reaction in water of the OH⁻ anion with the silicon nitride model compound SiF3-N(SiH3)2 to break the Si–N bond, 1 extra explicit H2O, etchant concentration 1 mol/L, stepwise via adduct
functional: ωB97M-V/SMD//B3LYP-D4
remark: this method missed its lab check; with so few waters the separated reactants lie too high, so the etchant seems too reactive
Gibbs energy of the reactant complex relative to the separated reactants (25 °C): 28.4 kJ/mol
Gibbs energy of the intermediate relative to the separated reactants (adduct, 25 °C): -110.1 kJ/mol
Gibbs energy of the second transition state relative to the separated reactants (Si-N breaks and 2 H transfers, 25 °C): -13.9 kJ/mol
Gibbs energy of the product complex relative to the separated reactants (25 °C): -124.4 kJ/mol

Al-O bond-breaking step in wet etching of Al2O3 (modeled by the Al(OH)F(H2O)-OAl(OH)2(H2O) cluster) by liquid water, 3 extra explicit H2O, pure water, hydrolysis reaction
functional: ωB97M-V/C-PCM//B3LYP-D4
remark: this method missed its lab check; includes the metal's uptake of water; the metal may hold too few waters; forms with a further bridge, which can be much lower, were left out
Gibbs energy of the reactant complex relative to the separated reactants (25 °C): -37.4 kJ/mol
Gibbs energy of the product complex relative to the separated reactants (25 °C): -22.6 kJ/mol

oxidation of the Si-C bond in the SiC-or-SiCO model cluster SiF3-CH2SiH3 by H2SO5 in water, +3 explicit H2O, [preassociated etchant] = 1 M, stepwise oxidation
functional: ωB97M-V/C-PCM//B3LYP-D4
remark: this method missed its lab check
Gibbs energy of the reactant complex relative to the separated reactants (25 °C): 27.5 kJ/mol
Gibbs energy of the intermediate relative to the separated reactants (adduct, 25 °C): 83.2 kJ/mol
Gibbs energy of the product complex relative to the separated reactants (25 °C): -285.8 kJ/mol

breaking of the Ti-O bond in a cluster model of TiO2, Ti(OH)3-OTi(OH)3, on reaction with HBr in the aqueous phase, 3 more waters included explicitly, 1 mol dm⁻³ etchant with its components already associated, metal first takes up the new ligand
functional: ωB97M-V/C-PCM//B3LYP-D4
remark: this method missed its lab check; includes the metal's uptake of water; the metal may hold too few waters; forms with a further bridge, which can be much lower, were left out
Gibbs energy of the reactant complex relative to the separated reactants (25 °C): -47.8 kJ/mol
Gibbs energy of the first transition state relative to the separated reactants (Ti-Br forms, 25 °C): -2.1 kJ/mol
Gibbs energy of the intermediate relative to the separated reactants (with the bond whole and a new group other than water on the metal, 25 °C): -7.0 kJ/mol
Gibbs energy of the product complex relative to the separated reactants (25 °C): -2.0 kJ/mol